Formula, Space group, System, Theory, Remark, Highest zone-center phonon [cm⁻¹]
Hg3Cd2S3Se2, "Imm2, orthorhombic", -, Stillinger-Weber (force field), without LO-TO splitting, 355
Cd3As2O8, "P-1, triclinic", on the lattice of Cu3As2O8, GGA-PBEsol, without LO-TO splitting, 945
L10 IrTa, -, -, PET-OMat-S (machine-learned potential), without LO-TO splitting, 166
Cu3AsS4, "P-43m, cubic", +1% uniaxial strain along [110], PET-OMat-S (machine-learned potential), without LO-TO splitting, 310
PtCu, "P4/mmm, tetragonal", -, LDA, without LO-TO splitting, 247
V3ZnC2, P63/mmc, -, PET-MAD-S 1.6 (machine-learned potential), without LO-TO splitting, 696
Ge6SSeTe4, "P3m1, trigonal", -2% biaxial strain in the (0001) plane, r2SCAN+rVV10, without LO-TO splitting, 243
AlGa4AgSe8, "P-42m, tetragonal", -, SevenNet-l3i5 (machine-learned potential), without LO-TO splitting, 357
Bi2MgO6, "C2/m, monoclinic", -, HSE06, without LO-TO splitting, 714
TlYSSe, "P-6m2, hexagonal", -3.6% uniaxial strain along [0001], r²SCAN, without LO-TO splitting, 282
PdAu2Sn4, R-3m, -, SevenNet-0 (machine-learned potential), doubtful: it relaxed to a cell whose proportions differ from the given one's by over 8%; without LO-TO splitting, 125
B7N6P, R3m, -, PET-OMat-S (machine-learned potential), without LO-TO splitting, 1201